Simulation summary

RhCuAl4 (space group I422); GGA-PBE; formation energy -0.43 eV per atom
Br1 K1 O4 (space group I4_1/a); GGA-PBEsol (remark: doubtful); formation energy -0.38 eV per atom [measured: Br1 K1 O4 (Pnma): formation enthalpy = -287.9 kJ/mol, or -0.4973 eV/atom (298 K)]
Cd1 Mg2 O6 Zn3 (space group Cm); GGA-PBE; formation energy -1.76 eV per atom
InGa4P5 (space group Imm2); GGA-PBE; formation energy -0.37 eV per atom